First-principles data

ordered In0.2Ga0.8P0.2As0.8 in R3m (at 1 gigapascals) was studied in r2SCAN, where its minimum optical phonon frequency ω_min at the Γ point (imaginary modes negative) equals 39.27 cm⁻¹.
MgAuZn2 in I4/mmm was studied in r2SCAN, where its minimum optical phonon frequency ω_min at the Γ point (imaginary modes negative) equals 106.4 cm⁻¹, its phonon contribution to the basal-plane electrical resistivity at 300 K equals 5.796 uOhm cm, its ρ_c (phonon-limited, 300 K) equals 11.46 uOhm cm, its EPC constant λ equals 0.275 and its electronic mean free path at T = 300 K equals 20.09 nm.
Within HSE06, KCdBiCl6 in P312 is found to have a minimum optical phonon frequency ω_min at the Γ point (imaginary modes negative) of 40.11 cm⁻¹.
K2CaCl4 in C2/m (+2% biaxial strain in the (010) plane) was studied in r2SCAN, where its minimum optical phonon frequency ω_min at the Γ point (imaginary modes negative) equals 72.72 cm⁻¹, its ⟨ε_∞⟩ equals 2.429 and its isotropically averaged refractive index n(λ → ∞) equals 1.558.